{"formula": "gamma-TiCu", "sg": "P4/nmm", "case": "+3% shear strain between [100] and [001]", "xc": "r²SCAN", "electronic DOS in a window of about ±0.2 eV centered on the Fermi energy [states/eV per atom]": 0.575, "mean Fermi velocity ⟨vF⟩ [10⁵ m/s]": 3.876, "E_strained − E_unstrained [meV per atom]": 3.586, "shear stress τ [GPa]": 2.678}
{"formula": "TaZrWSi6", "sg": "Fmm2", "xc": "LDA", "theoretical band gap [eV]": 0.00}
{"formula": "TiRh₃In₂", "sg": "P4/mmm", "xc": "GGA-PBEsol", "cell parameter a [Å]": 3.073, "length of lattice vector c [Å]": 9.982, "crystal density [g cm⁻³]": 10.33, "average nearest-neighbor distance [Å]": 2.692}
{"formula": "Ta3VSn4", "sg": "Amm2", "xc": "r²SCAN", "theoretical band gap [eV]": 0.00}
{"formula": "Ge4STe3", "sg": "C2/m", "xc": "PET-OMat-S (machine-learned potential)", "bulk modulus K [GPa]": 48}
{"formula": "Ba2CaAl", "sg": "P4/mmm", "case": "on the lattice of Sr2CaAl", "xc": "OFR2", "electronic DOS in a window of about ±0.2 eV centered on the Fermi energy [states/eV per atom]": 0.837}
{"formula": "ordered SrSb₂.₅As₀.₅", "sg": "Cm", "xc": "r²SCAN+D3(BJ)", "energy relative to the composition-weighted average of SrSb₃ and SrAs₃ in their C2/m forms [meV per atom]": 13.31}
{"formula": "PtCuAl", "sg": "Ama2", "xc": "GGA-PBEsol", "formation enthalpy [eV/atom]": -0.59}